Simulation summary

Q: What does ωB97X-D3(BJ) give for the gas-phase Nb(CH$_3$)Cl$_4$···Al(CH$_3$)$_3$ adduct formed prior to ligand exchange to Nb(CH$_3$)$_2$Cl$_3$ and Al(CH$_3$)$_2$Cl (multiplicity: singlet)?
A: The Al-Cl distance (bond that the reaction forms) is 2.61 Å and the Al-Cl Mayer bond order (bond that the reaction forms) is 0.25.

Task: estimate the r2SCAN molecular dynamics result for one impact of a neutral 50 eV Ar atom on bare monoclinic HfO2(-111) (incident at 30° from the normal, on a line that passes 1.97 Å from O 1.0 Å below the top and 0.48 Å from Hf 1.5 Å below the top, slab at 0 K) (remark: not checked against measurements; one trajectory, not a mean).
Answer: kinetic energy of the reflected Ar 26.91 eV, share of its energy that the reflected Ar keeps 53.8 %, exit angle of the reflected Ar (from the normal) 31 degrees and scattering angle of the reflected Ar (from its incident direction) 119 degrees